{"formula": "c-Si", "case": "hydrogen interstitial defect next to an iron interstitial defect, charge +1, spin 1, about Cs symmetry, nucleus: Si with 4 Si at 2.35 to 2.38 Å and 1 Fe at 2.83 Å, 2.83 Å from the atom with the most spin, mean of 2 alike", "xc": "PBEsol on HSE06 geometries", "remark": "the isotropic part lacks core polarization", "Fermi-contact hyperfine coupling a for silicon-29 [MHz]": -7.63, "A_dip(²⁹Si) (A∥ = A_iso + 2A_dip) [MHz]": -1.20}
{"formula": "β-Si3N4", "case": "yttrium substituting for silicon, charge 0, spin 1/2, about Cs symmetry, nucleus: Si with 4 N at 1.65 to 1.78 Å, 3.72 Å from the atom with the most spin, mean of 2 alike", "xc": "DD-PBE0 on HSE06 geometries", "remark": "the isotropic part lacks core polarization", "Fermi-contact hyperfine coupling a for silicon-29 [MHz]": 3.57, "A_dip(²⁹Si) (A∥ = A_iso + 2A_dip) [MHz]": -0.20}
{"formula": "4H-SiC", "case": "chromium substituting for silicon, 4H polytype, charge -2, spin 2, on the quasi-cubic site of Si, about C3v symmetry, nucleus: Si with 4 C at 1.83 to 1.91 Å, 3.07 Å from the atom with the most spin, mean of 3 alike", "xc": "r²SCAN on HSE06 geometries", "remark": "the isotropic part lacks core polarization", "Fermi-contact hyperfine coupling a for silicon-29 [MHz]": -6.75, "A_dip(²⁹Si) (A∥ = A_iso + 2A_dip) [MHz]": -0.66}
{"formula": "alpha-quartz SiO2", "case": "oxygen self-interstitial next to germanium substituting for silicon, charge +2, spin 1, about C1 symmetry, nucleus: Si with 4 O at 1.55 to 1.93 Å, 2.77 Å from the atom with the most spin", "xc": "r²SCAN on HSE06 geometries", "remark": "the isotropic part lacks core polarization", "Fermi-contact hyperfine coupling a for silicon-29 [MHz]": -9.18, "A_dip(²⁹Si) (A∥ = A_iso + 2A_dip) [MHz]": -2.53}